{"formula": "InGaZnO4 with an amorphous structure", "case": "O atom (bonded to 2 In, 1 Ga and 1 Zn; 3.01 Å from the defect) at interstitial H (charge -1; as a hydroxyl; nearest metals Zn at 2.3 Å, Ga at 2.4 Å, Zn at 2.6 Å, Ga at 2.7 Å and Zn at 2.7 Å)", "xc": "LAK on r2SCAN geometries", "remark": "such values missed their lab check; a learned potential made the glass; the structure isn't a minimum in HSE06; it may ionize in a larger cell; metals trap two of the electrons, and in HSE06 such forms are almost never as stable as charge +1; includes a lasting rearrangement of the glass; the sign means little, as η is near 1", "C_Q(¹⁷O) [MHz]": 1.57}